Simulation summary

With r2SCAN+rVV10 with HSE06 band edges, we obtain for La replacing Hg in orthorhombic CdHgTe2 (Pmn21) (at the defect's most favorable μ limit) a defect formation energy of the +1 charge state for EF at the valence band edge of 0.53 eV, a defect formation energy of the 0 charge state for EF at the valence band edge of 1.25 eV and a defect formation energy of the -1 charge state for EF at the valence band edge of 2.65 eV.
With r2SCAN with HSE06 band edges, we obtain for Li on Mg's site in Mg3N2 (Ia-3) (in the growth that favours it most) (remark: further charges may be stable) a defect formation energy of the 0 charge state for EF at the valence band edge of 1.93 eV and a defect formation energy of the -1 charge state for EF at the valence band edge of 2.80 eV.
Calculations on Y replacing Sr in rock-salt strontium monotelluride (at the defect's most favorable μ limit) with r2SCAN+rVV10 with HSE06 band edges (remark: further charges may be stable) yield a defect formation energy of the +1 charge state for EF at the valence band edge of -1.82 eV, a defect formation energy of the 0 charge state for EF at the valence band edge of 0.47 eV and a defect formation energy of the -1 charge state for EF at the valence band edge of 3.53 eV.
With r2SCAN+rVV10 with HSE06 band edges, we obtain for interstitial Se in cubic Cd3MgSe4 (P-43m) (at the defect's most favorable μ limit) a defect formation energy of the -2 charge state for EF at the valence band edge of 6.55 eV.